First-principles data

| Compound | Symmetry | System | Functional | Remark | Result |
|---|---|---|---|---|---|
| ordered Mg0.5Cd0.25Zn0.25Se | I-42m, No. 121 | lithium substituting for zinc (LiZn) | r2SCAN+rVV10 with HSE06 band edges | - | zero phonon line (electron capture at charge 0) 2.10 eV; relaxation energy (electron capture at charge 0) 0.59 eV; mean phonon energy (electron capture at charge 0) 26 meV; lower bound on the Huang Rhys factor (electron capture at charge 0) 22.8; classical barrier to nonradiative capture (electron capture at charge 0) 0.97 eV; emission peak if radiative (electron capture at charge 0) 1.51 eV |
| MgAl2SiN4 | I-42m, No. 121 | aluminum-on-silicon antisite (AlSi) | r2SCAN with HSE06 band edges | further charges may be stable | zero phonon line (electron capture at charge 0) 3.24 eV; relaxation energy (electron capture at charge 0) 0.72 eV; mean phonon energy (electron capture at charge 0) 76 meV; lower bound on the Huang Rhys factor (electron capture at charge 0) 9.6; classical barrier to nonradiative capture (electron capture at charge 0) 2.20 eV; emission peak if radiative (electron capture at charge 0) 2.52 eV |
| Ba3HfF10 | Cmcm, No. 63 | samarium substituting for barium (SmBa), on the 4c site with fractional coordinates (0, 0.11, 0.25) | r2SCAN with HSE06 band edges | further charges may be stable | zero phonon line (hole capture at charge 0) 7.93 eV; relaxation energy (hole capture at charge 0) 1.55 eV; mean phonon energy (hole capture at charge 0) 42 meV; lower bound on the Huang Rhys factor (hole capture at charge 0) 37.0; classical barrier to nonradiative capture (hole capture at charge 0) 6.53 eV; emission peak if radiative (hole capture at charge 0) 6.37 eV |
| Be2Sn2As3P | C2 | As vacancy, site 2a at 0 0.8 0 | r2SCAN with HSE06 band edges | - | zero phonon line (electron capture at charge +1) 0.80 eV; relaxation energy (electron capture at charge +1) 0.20 eV; mean phonon energy (electron capture at charge +1) 29 meV; lower bound on the Huang Rhys factor (electron capture at charge +1) 7.0; classical barrier to nonradiative capture (electron capture at charge +1) 0.44 eV; emission peak if radiative (electron capture at charge +1) 0.59 eV |
| columbite magnesium niobate | - | oxygen monovacancy (VO), Wyckoff position 8d at (0.08, 0.12, 0.59) | DD-RSH-CAM | further charges may be stable | zero phonon line (hole capture at charge +1) 4.22 eV; relaxation energy (hole capture at charge +1) 1.28 eV; mean phonon energy (hole capture at charge +1) 81 meV; lower bound on the Huang Rhys factor (hole capture at charge +1) 15.8; classical barrier to nonradiative capture (hole capture at charge +1) 1.69 eV; emission peak if radiative (hole capture at charge +1) 2.94 eV |
| B1 strontium sulphide | - | nitrogen substituting for sulfur (NS) | r2SCAN+rVV10 with HSE06 band edges | - | zero phonon line (hole capture at charge -1) 1.84 eV; relaxation energy (hole capture at charge -1) 0.72 eV; mean phonon energy (hole capture at charge -1) 22 meV; lower bound on the Huang Rhys factor (hole capture at charge -1) 32.4; classical barrier to nonradiative capture (hole capture at charge -1) 0.44 eV; emission peak if radiative (hole capture at charge -1) 1.12 eV |
| Tl2SiS3 | P-1, No. 2 | phosphorus substituting for silicon (PSi) | r2SCAN+rVV10 with HSE06 band edges | - | zero phonon line (electron capture at charge 0) 1.64 eV; relaxation energy (electron capture at charge 0) 1.21 eV; mean phonon energy (electron capture at charge 0) 18 meV; lower bound on the Huang Rhys factor (electron capture at charge 0) 66.6; classical barrier to nonradiative capture (electron capture at charge 0) 0.04 eV |
| 2H-zinc(II) sulfide | - | copper substituting for zinc (CuZn) | r2SCAN with HSE06 band edges | further charges may be stable | zero phonon line (electron capture at charge 0) 1.94 eV; relaxation energy (electron capture at charge 0) 0.23 eV; mean phonon energy (electron capture at charge 0) 29 meV; lower bound on the Huang Rhys factor (electron capture at charge 0) 8.0; classical barrier to nonradiative capture (electron capture at charge 0) 3.16 eV; emission peak if radiative (electron capture at charge 0) 1.71 eV |
| 6H-rubidium magnesium fluoride | - | sulfur substituting for fluorine (SF), Wyck. 12k, x/a = 0.17, y/b = 0.33, z/c = 0.58 | r2SCAN with HSE06 band edges | - | zero phonon line (hole capture at charge -1) 5.23 eV; relaxation energy (hole capture at charge -1) 1.10 eV; mean phonon energy (hole capture at charge -1) 54 meV; lower bound on the Huang Rhys factor (hole capture at charge -1) 20.4; classical barrier to nonradiative capture (hole capture at charge -1) 3.91 eV; emission peak if radiative (hole capture at charge -1) 4.14 eV |
| Sr2InTaO6 | C2/m, No. 12 | strontium-on-indium antisite (SrIn) | r2SCAN with HSE06 band edges | - | zero phonon line (electron capture at charge 0) 4.62 eV; relaxation energy (electron capture at charge 0) 1.50 eV; mean phonon energy (electron capture at charge 0) 53 meV; lower bound on the Huang Rhys factor (electron capture at charge 0) 28.2; classical barrier to nonradiative capture (electron capture at charge 0) 1.62 eV; emission peak if radiative (electron capture at charge 0) 3.12 eV |
| ordered GaAs0.875P0.125 | F-43m, No. 216 | hydrogen interstitial defect (H_i) | r2SCAN with HSE06 band edges | - | zero phonon line (electron capture at charge 0) 0.87 eV; relaxation energy (electron capture at charge 0) 1.11 eV |
| Ca2BiF | P21/c | Bi vacancy | r2SCAN+rVV10 with HSE06 band edges | - | zero phonon line (electron capture at charge +2) 1.12 eV; relaxation energy (electron capture at charge +2) 0.35 eV; mean phonon energy (electron capture at charge +2) 26 meV; lower bound on the Huang Rhys factor (electron capture at charge +2) 13.6; classical barrier to nonradiative capture (electron capture at charge +2) 0.43 eV; emission peak if radiative (electron capture at charge +2) 0.77 eV |